DFT results

r2SCAN run on CsYBiH (space group P3m1) finished: mass density = 4.623 g/cm3, average nearest-neighbor distance ⟨dNN⟩ = 2.575 Å, length of lattice vector a = 5.078 Å, cell length c = 6.945 Å, mean distance between the Y site and its first-shell neighbors = 2.061 Å
r2SCAN+rVV10 run on PbP (space group R3m) finished: mass density = 7.050 g/cm3, average nearest-neighbor distance ⟨dNN⟩ = 2.647 Å, length of lattice vector a = 4.075 Å, mean distance between the lead site and the 4 closest atoms = 2.751 Å
r2SCAN run on Cu3PSe4 (space group P-43m), +0.5% biaxial strain in the (001) plane finished: mass density = 5.423 g/cm3, average nearest-neighbor distance ⟨dNN⟩ = 2.350 Å, shortest Cu–neighbor distance in the first coordination shell = 2.388 Å, largest Cu–ligand distance in the first coordination shell = 2.391 Å, strain perpendicular to the (001) plane = -0.664 %
HSE06 run on bismuth indate (space group Pmc2₁) finished: mass density = 7.974 g/cm3, average nearest-neighbor distance ⟨dNN⟩ = 2.095 Å, length of lattice vector a = 3.751 Å, cell length b = 6.284 Å, cell length c = 6.569 Å, mean distance between the indium site and the 5 closest atoms = 2.114 Å
HSE06 run on Rb₄TeHI (space group I4mm) finished: mass density = 3.395 g/cm3, average nearest-neighbor distance ⟨dNN⟩ = 3.203 Å, length of lattice vector a = 5.518 Å, cell length c = 19.19 Å, mean nearest-neighbour distance of Rb = 3.074 Å
r2SCAN run on ordered Mg₀.₂₅Cd₀.₅Zn₀.₂₅O (space group Pmm2) finished: mass density = 5.661 g/cm3, average nearest-neighbor distance ⟨dNN⟩ = 2.034 Å, length of lattice vector a = 3.365 Å, cell length b = 6.719 Å, cell length c = 4.910 Å, mean distance between the oxygen site and the 4 closest atoms = 2.086 Å
r2SCAN run on Ga2AlSbAs2 (space group C222) finished: mass density = 5.978 g/cm3, average nearest-neighbor distance ⟨dNN⟩ = 2.633 Å, length of lattice vector a = 7.274 Å, cell length b = 21.91 Å, cell length c = 3.054 Å, average distance from Sb to its 6 nearest neighbors = 2.900 Å
PBEsol run on ordered In₀.₂₅Al₀.₇₅N (space group Pm) finished: mass density = 4.501 g/cm3, average nearest-neighbor distance ⟨dNN⟩ = 1.914 Å, length of lattice vector a = 5.194 Å, cell length b = 3.200 Å, cell length c = 5.590 Å, ∠(a, c) of the conventional cell = 90.33 deg
r2SCAN+D3(BJ) run on ordered AlTe₀.₅Se₀.₅At (space group P1̄) finished: mass density = 5.209 g/cm3, average nearest-neighbor distance ⟨dNN⟩ = 2.533 Å, length of lattice vector a = 8.095 Å, cell length b = 8.102 Å, cell length c = 8.463 Å, average distance from Se to its 3 nearest neighbors = 2.460 Å
r2SCAN run on Pd2LiSn (space group Fm-3m) finished: mass density = 9.016 g/cm3, average nearest-neighbor distance ⟨dNN⟩ = 2.726 Å, length of lattice vector a = 6.294 Å, mean distance between the lithium site and the 8 closest atoms = 2.726 Å; vs measured: a = 6.26 Å (cubic, X-ray diffraction)
r2SCAN run on NbB₄ (space group P6₃/mmc) finished: mass density = 5.143 g/cm3, average nearest-neighbor distance ⟨dNN⟩ = 1.836 Å, length of lattice vector a = 2.980 Å, cell length c = 11.43 Å, mean distance between the niobium site and the 8 closest atoms = 2.379 Å
r2SCAN run on ordered HgS₀.₆Se₀.₂Te₀.₂ (space group R3m) finished: mass density = 7.604 g/cm3, average nearest-neighbor distance ⟨dNN⟩ = 2.612 Å, length of lattice vector a = 4.314 Å, cell length c = 53.07 Å, mean distance between the mercury site and the 4 closest atoms = 2.650 Å
PBEsol run on YSc3Ag4 (space group Im-3m) finished: mass density = 6.705 g/cm3, average nearest-neighbor distance ⟨dNN⟩ = 2.976 Å, length of lattice vector a = 6.872 Å, average distance from Y to its 8 nearest neighbors = 2.976 Å, average distance from Sc to its 8 nearest neighbors = 2.976 Å
r2SCAN run on Hf₆MoW₂Pd₃ (space group Cmmm) finished: mass density = 14.15 g/cm3, average nearest-neighbor distance ⟨dNN⟩ = 2.849 Å, length of lattice vector a = 4.693 Å, cell length b = 14.09 Å, cell length c = 6.576 Å, average distance from Mo to its 8 nearest neighbors = 2.834 Å
r2SCAN run on AuAs (space group Cmcm) finished: mass density = 10.45 g/cm3, average nearest-neighbor distance ⟨dNN⟩ = 2.603 Å, length of lattice vector a = 4.793 Å, cell length b = 7.700 Å, cell length c = 4.683 Å, mean distance between the arsenic site and the 5 closest atoms = 2.647 Å
r2SCAN run on CsBa2F5 (space group I4/mmm) finished: mass density = 4.730 g/cm3, average nearest-neighbor distance ⟨dNN⟩ = 2.605 Å, length of lattice vector a = 4.994 Å, cell length c = 14.15 Å, mean distance between the barium site and the 5 closest atoms = 2.519 Å
r2SCAN run on BaPtS (space group P63/mmc) finished: mass density = 8.513 g/cm3, average nearest-neighbor distance ⟨dNN⟩ = 2.772 Å, length of lattice vector a = 4.324 Å, cell length c = 8.782 Å, mean distance between the sulfur site and the 3 closest atoms = 2.496 Å
r2SCAN run on InGa₅Sb₆ (space group P4̄m2) finished: mass density = 5.537 g/cm3, average nearest-neighbor distance ⟨dNN⟩ = 2.675 Å, length of lattice vector a = 4.386 Å, cell length c = 18.61 Å, mean distance between the antimony site and the 4 closest atoms = 2.687 Å
r2SCAN run on BaSr2Mg (space group Fm-3m) finished: mass density = 3.119 g/cm3, average nearest-neighbor distance ⟨dNN⟩ = 3.876 Å, length of lattice vector a = 8.952 Å, mean distance between the strontium site and the 8 closest atoms = 3.876 Å
r2SCAN run on K2CdSnO4 (space group I-4) finished: mass density = 4.301 g/cm3, average nearest-neighbor distance ⟨dNN⟩ = 2.179 Å, length of lattice vector a = 6.068 Å, cell length c = 7.830 Å, mean distance between the tin site and the 4 closest atoms = 1.965 Å
r2SCAN run on HgGaAlTeSe3 (space group P1) finished: mass density = 5.628 g/cm3, average nearest-neighbor distance ⟨dNN⟩ = 2.481 Å, length of lattice vector a = 5.891 Å, cell length b = 5.962 Å, cell length c = 6.859 Å, average distance from Te to its 3 nearest neighbors = 2.676 Å
r2SCAN run on Ca₃PBr₃ (space group Pm3̄m), -1.5% uniaxial strain along [001] finished: mass density = 3.254 g/cm3, average nearest-neighbor distance ⟨dNN⟩ = 2.896 Å, shortest Ca–neighbor distance in the first coordination shell = 2.889 Å, largest Ca–ligand distance in the first coordination shell = 2.938 Å, average transverse strain = 0.189 %
r2SCAN run on BeMgSi₂P₄ (space group I4̄) finished: mass density = 2.360 g/cm3, average nearest-neighbor distance ⟨dNN⟩ = 2.269 Å, length of lattice vector a = 5.368 Å, cell length c = 10.42 Å, mean distance between the magnesium site and the 4 closest atoms = 2.469 Å
PBEsol run on rock-salt SnTe (space group Fm-3m), -2.25% uniaxial strain along [001] finished: mass density = 6.743 g/cm3, average nearest-neighbor distance ⟨dNN⟩ = 3.072 Å, shortest Te–neighbor distance in the first coordination shell = 3.072 Å, largest Te–ligand distance in the first coordination shell = 3.142 Å, average transverse strain = 0.002 %; vs measured: unstrained SnTe (Fm-3m): density 6.445 g/cm³ (single crystal, 300 K)
r2SCAN run on Zr₂TaMo₃ (space group P2/m) finished: mass density = 10.09 g/cm3, average nearest-neighbor distance ⟨dNN⟩ = 2.762 Å, length of lattice vector a = 2.925 Å, cell length b = 4.441 Å, cell length c = 8.254 Å, ∠(a, c) of the conventional cell = 92.14 deg
r2SCAN run on Ti₃W₃Au₂ (space group R32) finished: mass density = 14.01 g/cm3, average nearest-neighbor distance ⟨dNN⟩ = 2.588 Å, length of lattice vector a = 7.098 Å, cell length c = 8.876 Å, mean distance between the tungsten site and the 14 closest atoms = 2.936 Å
r2SCAN run on Sc₂TiPtN (space group P4/mmm) finished: mass density = 7.468 g/cm3, average nearest-neighbor distance ⟨dNN⟩ = 2.273 Å, length of lattice vector a = 4.387 Å, cell length c = 4.007 Å, mean distance between the platinum site and the 12 closest atoms = 3.015 Å
r2SCAN run on Zn₆SnO₈ (space group Fm3̄m) finished: mass density = 6.646 g/cm3, average nearest-neighbor distance ⟨dNN⟩ = 2.104 Å, length of lattice vector a = 8.612 Å, mean distance between the tin site and the 6 closest atoms = 2.048 Å
r2SCAN run on Al₄N₂PAs (space group Pmm2) finished: mass density = 3.303 g/cm3, average nearest-neighbor distance ⟨dNN⟩ = 2.074 Å, length of lattice vector a = 3.496 Å, cell length b = 7.040 Å, cell length c = 4.939 Å, average distance from Al to its 2 nearest neighbors = 1.992 Å
HSE06 run on Li₂CdSiSe₃Te (space group Cm) finished: mass density = 4.237 g/cm3, average nearest-neighbor distance ⟨dNN⟩ = 2.421 Å, length of lattice vector a = 8.378 Å, cell length b = 8.220 Å, cell length c = 7.169 Å, ∠(a, c) of the conventional cell = 124.5 deg
r2SCAN run on Ga3AsN2 (space group I-4m2) finished: mass density = 5.935 g/cm3, average nearest-neighbor distance ⟨dNN⟩ = 2.068 Å, length of lattice vector a = 3.477 Å, cell length c = 14.45 Å, mean distance between the nitrogen site and the 4 closest atoms = 2.016 Å
PBEsol run on ScCuSnS3 (space group Ama2) finished: mass density = 4.761 g/cm3, average nearest-neighbor distance ⟨dNN⟩ = 2.407 Å, length of lattice vector a = 9.560 Å, cell length b = 12.61 Å, cell length c = 3.743 Å, mean distance between the scandium site and the 6 closest atoms = 2.590 Å